Computed values

Task: estimate the rev-vdW-DF2//r2SCAN+rVV10 result for the etch step (*NH)Si(CH3)3 + HF(g) + H2O(g) → *NH2 + H2O(g) + SiF(CH3)3(g) (HF breaking the last Si-N back bond, with H2O as the proton's relay) on α-cristobalite SiO2(101) surface with 4.9 single silanols/nm² (computational cell spanning 1.63 nm² in the surface plane) (remark: r2SCAN+rVV10 missed its lab check on barriers; a better way to the gas may need less).
Answer: overall energy barrier (largest increase from any state to a subsequent one, including desorption) 1.13 eV

Task: estimate the RPBE//r2SCAN+rVV10 result for the ligand transfer F* + Zn(CH3)2 → CH3* + ZnF(CH3), which hands CH3 to a top Hf atom (originally bonded to 5 F and 3 O) on fluorinated monoclinic HfO2(-111) surface at a F coverage of 18.3 nm⁻² (simulation cell with a 1.31 nm² cross-section parallel to the surface) (remark: r2SCAN+rVV10 missed its lab check on barriers; a lower path may exist; a more strongly bound state lies off this path; the starting site has a lower form; the surface is metastable, as it has a lower form).
Answer: overall barrier including desorption (largest rise from any state to a later one) 1.76 eV